Calculated properties

Task: estimate the DFT-PBEsol result for the point defect $\mathrm{Co_{Ti}}$[0] in cubic Co$_7$Ti$_4$Si$_6$ (space group Im$\bar{3}$m, cubic) (relative to the pure elements, supercell of 34 atoms).
Answer: defect formation energy 2.1 eV

Task: estimate the AM05 result for the point defect $\mathrm{Li_{i}}$[0] in trigonal ZnHg$_3$Cd$_2$Se$_6$ (space group P3m1, trigonal) (relative to the pure elements, supercell of 36 atoms) (remark: doubtful: it includes the strain energy of another functional's geometry).
Answer: defect formation energy -0.6 eV

Task: estimate the DFT-PBEsol result for the point defect $\mathrm{V_{Yb}}$[0] in delafossite AgYbO$_2$ (relative to the pure elements, supercell of 28 atoms).
Answer: defect formation energy 9.7 eV

Q: What does DFT-PBEsol give for the point defect $\mathrm{He_{i}}$[0] in trigonal TlMgO$_6$I (space group P312, trigonal) (relative to the pure elements, supercell of 27 atoms)?
A: The defect formation energy is 0.7 eV.

Q: What does DFT (LDA) give for a neutral Pd vacancy (12-fold site) in Pd6SnSb2 (space group P-62m) (27-atom cell, from the pure elements) (remark: doubtful: it includes the strain energy of another functional's geometry)?
A: The defect formation energy is 1.2 eV.

Q: What does DFT-PBEsol give for the point defect $\mathrm{Ni_{Si}}$[0] (site 2 of 2) in tetragonal Ni$_2$CoRuSi$_8$ (space group I4/mmm, tetragonal) (relative to the pure elements, supercell of 24 atoms) (remark: doubtful: it relaxed to a cell whose proportions differ from the given one's by over 8%)?
A: The defect formation energy is 1.0 eV.

Q: What does optB88-vdW give for a neutral Ta-on-Mo antisite (next to 8 Mo) in Ta3Mo5 (space group Im-3m) (32-atom cell, Mo-rich) (remark: doubtful: it includes the strain energy of another functional's geometry)?
A: The defect formation energy is 0.1 eV.

Task: estimate the DFT (LDA) result for a neutral Mo vacancy defect (Vac_Mo) in AlMoTa2N2 (space group P2_1/m) (24-atom cell, from the pure elements) (remark: doubtful: it includes the strain energy of another functional's geometry).
Answer: defect formation energy 2.2 eV

Task: estimate the DFT (r2SCAN) result for a neutral H interstitial in LaCu3Ga4 (space group P4/mmm) (32-atom cell, from the pure elements).
Answer: defect formation energy -0.3 eV

Task: estimate the r²SCAN+SOC result for a neutral In vacancy (next to 3 As and 1 Sb) in In4NAs2Sb (space group R3m) (32-atom cell, from the pure elements) (remark: doubtful: it includes the strain energy of another functional's geometry).
Answer: defect formation energy 2.6 eV

Task: estimate the DFT-PBEsol result for the point defect $\mathrm{V_{In}}$[0] in tetragonal Al$_2$InYN$_4$ (space group I$\bar{4}$, tetragonal) (relative to the pure elements, supercell of 40 atoms).
Answer: defect formation energy 5.6 eV

Task: estimate the vdW-DF3-opt1 result for the point defect $\mathrm{Zn_{Zr}}$[0] in trigonal Zn$_2$Rh$_3$Zr (space group P$\bar{3}$m1, trigonal) (relative to the pure elements, supercell of 36 atoms) (remark: doubtful: it includes the strain energy of another functional's geometry).
Answer: defect formation energy 1.5 eV

Q: What does DFT-PBEsol give for the point defect $\mathrm{V_{In}}$[0] (site 1 of 6) in monoclinic In$_6$NP$_3$As$_2$ (space group Cm, monoclinic) (relative to the pure elements, supercell of 36 atoms) (remark: doubtful)?
A: The defect formation energy is 2.1 eV.

Task: estimate the MACE-MPA-0 (machine-learned potential) result for the point defect $\mathrm{O_{i}}$[0] in rhombohedral Al$_3$Ga$_5$N$_4$P$_4$ (space group R3m, rhombohedral) (relative to the pure elements, supercell of 48 atoms).
Answer: defect formation energy -2.6 eV

Task: estimate the r²SCAN+SOC result for the point defect $\mathrm{N_{i}}$[0] in orthorhombic Ir$_3$B$_2$ (space group Fdd2, orthorhombic) (30-atom cell, B-rich growth conditions) (remark: doubtful: it includes the strain energy of another functional's geometry).
Answer: defect formation energy 3.2 eV

Q: What does revTPSS give for the point defect $\mathrm{Li_{i}}$[0] in rhombohedral WCoMg$_2$O$_6$ (space group R3, rhombohedral) (relative to the pure elements, supercell of 40 atoms) (remark: doubtful: it includes the strain energy of another functional's geometry)?
A: The defect formation energy is -0.9 eV.

Q: What does DFT-PBEsol give for a neutral Zn vacancy (next to 4 S) in Cd3ZnS3Te (space group P1) (32-atom cell, from the pure elements)?
A: The defect formation energy is 3.4 eV.

Task: estimate the DFT (r2SCAN) result for a neutral Zr interstitial in Zr2InGa2 (space group P4/mbm) (30-atom cell, from the pure elements).
Answer: defect formation energy 0.5 eV

Q: What does DFT-PBEsol give for the point defect $\mathrm{V_{K}}$[0] in tetragonal TiNaK$_2$OF$_5$ (space group I4mm, tetragonal) (relative to the pure elements, supercell of 30 atoms)?
A: The defect formation energy is 5.6 eV.

Task: estimate the MS0 result for the point defect $\mathrm{Vac_{Ru}}$[0] (4-fold site) in tetragonal Ru$_3$V$_2$ (space group I4/mmm, tetragonal) (25-atom cell, V-rich growth conditions) (remark: doubtful: it includes the strain energy of another functional's geometry).
Answer: defect formation energy 1.3 eV

Q: What does optPBE-vdW give for the point defect $\mathrm{Ir_{Ta}}$[0] (14-fold site) in tetragonal IrTa$_8$ (space group I4/mmm, tetragonal) (27-atom cell, Ta-rich growth conditions) (remark: doubtful: it includes the strain energy of another functional's geometry)?
A: The defect formation energy is 0.8 eV.

Task: estimate the hybrid DFT (HSE06) result for a neutral S vacancy (site 1 of 3) in Pb8S5Se3 (space group P-1) (32-atom cell, from the pure elements) (remark: doubtful: it includes the strain energy of another functional's geometry).
Answer: defect formation energy 2.4 eV

Q: What does DFT (r2SCAN) give for a neutral Zr vacancy (12-fold site) in Zr6FeZn (space group C2/m) (32-atom cell, from the pure elements)?
A: The defect formation energy is 2.7 eV.

Q: What does r²SCAN+SOC give for a neutral Mo vacancy (site 1 of 2) in WMo4N5 (space group P-6m2) (40-atom cell, from the pure elements) (remark: doubtful: the cells may differ in a second way, such as a distortion that only some of them made, so their differences needn't come from the stated change)?
A: The defect formation energy is -0.6 eV.